Ge$_7$Si$_5$ (No. 8), -3.6% biaxial strain in the (001) plane by GFN1-xTB (tight binding) → energy relative to the unstrained cell 25.87 meV/atom, mean in-plane stress, positive in tension -5.032 GPa